Computed values

[r²SCAN] Ni5Zn8 (110) in I-43m, no spin: surface energy = 1.53 J/m²
[r²SCAN] Rb2Ta2MoTeO12 (001) in C2: surface energy = 0.79 J/m²
[r2SCAN+rVV10] In2WO4 (001) in C2 (remark: may be polar): surface energy = 0.38 J/m²
[r²SCAN] MgRe2N4 (0001) in P6_3/mmc: surface energy = 1.21 J/m²
[r²SCAN] Mg2CdS3 (110) in I4/mmm: surface energy = 0.44 J/m²
[r2SCAN+rVV10] SrNb2Se4 (010) in P2_1/m: surface energy = 0.79 J/m²
[r²SCAN] FeOs in Pm-3m, (110) surface: surface energy = 2.92 J/m²
[r²SCAN] rock-salt InAs (210) in Fm-3m: surface energy = 0.50 J/m²; vs experiment: InAs (F-43m): surface energy = 0.43 J/m² (single crystal, (110) face, indentation)